Computed values

1. monoclinic Mg₃CdSn₂O₈ in C2/m, no. 12, neutral point defect V_Sn, calculated in a cell of 28 atoms: LDA net magnetic moment of the simulation cell (spin only) 3.999 Bohr magnetons, largest local spin magnetic moment μ_spin 0.735 Bohr magnetons
2. CuPbAsS3 in Pmn21, neutral As vacancy (site 2 of 2), 24-atom cell: LDA (remark: doubtful) net magnetic moment of the simulation cell (spin only) 0.386 Bohr magnetons, largest local spin magnetic moment μ_spin 0.278 Bohr magnetons
3. La2AgSi3 in P-6m2, (11-20) surface, 4.2 Å film: PBEsol vacuum work function 3.48 eV
4. tetragonal MgCr₂Te₄ in I4₁/amd, no. 141: PBEsol largest local spin magnetic moment μ_spin 3.089 Bohr magnetons
5. Ti4SiCN in Cmc21: GFN1-xTB (tight binding) (remark: doubtful: it includes the strain energy of another functional's geometry) excess enthalpy over a mechanical mixture of Cmcm Ti₄SiN₂ and Cmcm Ti₄SiC₂ -15.15 meV per atom
6. tetragonal Ru₂Ir₃Zn(110) in P4/mmm, no. 123, 11.5 Å slab: vdW-DF electronic density of states near the Fermi level (within about 0.2 eV) 1.011 states/eV per atom
7. MoTe2 in P-6m2, sheet, 2 layers: rVV10 (remark: doubtful) electron band mass 0.59 m_0
8. Fe2Co2PtNi in P-3m1, (10-10) surface, 14.0 Å film: HISS largest local spin magnetic moment μ_spin 3.501 Bohr magnetons
9. KOsF6 in R-3, (11-20) surface, 11.3 Å film: PBEsol largest local spin magnetic moment μ_spin 2.075 Bohr magnetons
10. rhombohedral Mg₂ScTi₃S₈ in R3̄m, no. 166: mBEEF (remark: doubtful: the average over energy may be far from the value at the Fermi level itself, and can even change the other way) electronic density of states near the Fermi level (within about 0.4 eV) 0.645 states/eV per atom
11. Ga2Al3O8 in C2/m, N substituting for O (site 1 of 3), 1 in 16: LDA electronic density of states near the Fermi level (within about 0.4 eV) 0.462 states/eV per atom
12. hexagonal TiRhP(101̄0) in P6̄2m, no. 189, 10.8 Å slab: HSE06 electronic density of states near the Fermi level (within about 0.2 eV) 0.459 states/eV per atom